Calculated properties

With rev-vdW-DF2, we obtain for the strontium manganese chloride SrMnCl₄ (P2/m) a bulk modulus of 19 GPa. Calculations on the calcium indium oxide CaIn₂O₄ (Fd-3m) with DFT-HSE06 yield a bulk modulus of 139 GPa. Calculations on the cadmium vanadium oxide Cd₂V₃O₈ (C2/m) with PET-OMat-S (machine-learned potential) yield a bulk modulus of 131 GPa. Calculations on Pd₂AgCu₃ intermetallic (I4/mmm) (I4/mmm order with 67% unlike pairs) with DFT-PBEsol yield a bulk modulus of 169 GPa. Calculations on the calcium iodide CaI₂ (Pnma) with DFT-r2SCAN yield a bulk modulus of 13 GPa. With PET-OMat-S (machine-learned potential), we obtain for Ba2Pt6Si (C2/m) a bulk modulus of 107 GPa. Calculations on the rhodium lithium zinc germanide Rh₈Li₃ZnGe₄ (I4/mmm) with DFT-r2SCAN yield a bulk modulus of 157 GPa. With MACE-MPA-0 (machine-learned potential), we obtain for ordered AgTe₀.₅S₀.₅ (Cmc2₁) a bulk modulus of 30 GPa. Calculations on Hf3PN (Cmcm) with SevenNet-l3i5 (machine-learned potential) yield a bulk modulus of 159 GPa. Calculations on LiO₂Cl (P4₂/ncm) with SevenNet-l3i5+D3(BJ) (machine-learned potential) yield a bulk modulus of 17 GPa. With PET-OMAD-S (machine-learned potential), we obtain for the strontium zirconium antimonide SrZrSb₂ (R-3m) a bulk modulus of 56 GPa. Calculations on Hf2GaAl3 (R-3m) with DFT-HSE06 yield a bulk modulus of 124 GPa. With DFT-r2SCAN, we obtain for SrAu₃Ga₂ intermetallic (P6/mmm) a bulk modulus of 86 GPa. With Stillinger-Weber (force field), we obtain for ordered ZnS₀.₅Se₀.₂₅Te₀.₂₅ (P3m1) a bulk modulus of 98 GPa. With GFN1-xTB (tight binding), we obtain for Ga2Al3BAs6 (Cm) a bulk modulus of 70 GPa. With DFT-PBEsol, we obtain for Rb2MgZn2S4 (C2/m) a bulk modulus of 36 GPa. With PET-OMat-S+D3(BJ) (machine-learned potential), we obtain for ScAs₃Se₄Te₂ (Cm) a bulk modulus of 34 GPa. With GFN1-xTB (tight binding), we obtain for Ag2HgBr2I2 (P1) a bulk modulus of 12 GPa. Calculations on Ba₂SbBr (R-3m) with DFT-HSE06 yield a bulk modulus of 21 GPa. With MACE-MPA-0 (machine-learned potential), we obtain for PdCuSn intermetallic (P4/nmm) a bulk modulus of 98 GPa. With SevenNet-l3i5 (machine-learned potential), we obtain for AlIn₆As₆P (R3m) a bulk modulus of 52 GPa. Calculations on Ag2CdGeTe3Se (Cm) with MACE-MPA-0 (machine-learned potential) yield a bulk modulus of 35 GPa. Calculations on Co3Ga (Fm-3m) with DFT-r2SCAN yield a bulk modulus of 178 GPa. With MACE-MPA-0 (machine-learned potential), we obtain for the chromium silicide Cr₇Si (Pm-3) a bulk modulus of 243 GPa.